According to HSE06, a near-interfacial O vacancy with incorporated hydrogen and fluorine in the all-amorphous SiO2/InGaZnO4 heterostructure (model no. 2) (5.7 Å deep in a-SiO2, measured from interface 1) (remark: one site in one model) has a total spin moment in charge state 0 of 0.00 Bohr magnetons.

According to HSE06, an O vacancy with 2 neighboring O replaced by 2 N, near the a-HfO2/a-In3GaZn2O8 interface (0.5 Å deep in a-In3GaZn2O8, measured from interface 1) (remark: one site in one model; the defect moves or rebonds away from this site) has a total spin moment in charge state +2 of 0.00 Bohr magnetons.